{"compound": "HfTaB2", "space_group": "Amm2", "method": "r2SCAN", "energy release (−ΔE) on reactive uptake of N2 [eV per molecule]": 8.35, "first-step gravimetric N2 capacity [%]": 0.7}
{"compound": "Mg2Ga", "space_group": "P-62c", "method": "r2SCAN", "energy release (−ΔE) on reactive uptake of N2 [eV per molecule]": 4.29, "first-step gravimetric N2 capacity [%]": 7.9}
{"compound": "Mn6Co5Ga", "space_group": "Cmmm", "method": "r2SCAN", "energy release (−ΔE) on reactive uptake of N2 [eV per molecule]": 2.01, "first-step gravimetric N2 capacity [%]": 5.1}
{"compound": "B2 DyMg", "method": "r2SCAN", "energy release (−ΔE) on reactive uptake of N2 [eV per molecule]": 7.75, "first-step gravimetric N2 capacity [%]": 5.0}
{"compound": "Mg15Si", "space_group": "P-6m2", "method": "r2SCAN", "energy release (−ΔE) on reactive uptake of N2 [eV per molecule]": 4.87, "first-step gravimetric N2 capacity [%]": 7.1}
{"compound": "TaMoB2", "space_group": "Amm2", "method": "r2SCAN", "energy release (−ΔE) on reactive uptake of N2 [eV per molecule]": 3.94, "first-step gravimetric N2 capacity [%]": 2.3}
{"compound": "Mn5Co3", "space_group": "Cmmm", "method": "r2SCAN", "energy release (−ΔE) on reactive uptake of N2 [eV per molecule]": 2.01, "first-step gravimetric N2 capacity [%]": 7.2}
{"compound": "HfMnGe", "space_group": "P-62m", "method": "r2SCAN", "energy release (−ΔE) on reactive uptake of N2 [eV per molecule]": 4.50, "first-step gravimetric N2 capacity [%]": 4.6}
{"compound": "Sc4Os7Ge6", "space_group": "Im-3m", "method": "r2SCAN", "energy release (−ΔE) on reactive uptake of N2 [eV per molecule]": 4.81, "first-step gravimetric N2 capacity [%]": 0.7}
{"compound": "CeMn2Si2", "space_group": "I4/mmm", "method": "r2SCAN", "energy release (−ΔE) on reactive uptake of N2 [eV per molecule]": 4.07, "first-step gravimetric N2 capacity [%]": 9.5}
{"compound": "Ta5B6", "space_group": "Cmmm", "method": "r2SCAN", "energy release (−ΔE) on reactive uptake of N2 [eV per molecule]": 4.54, "first-step gravimetric N2 capacity [%]": 1.4}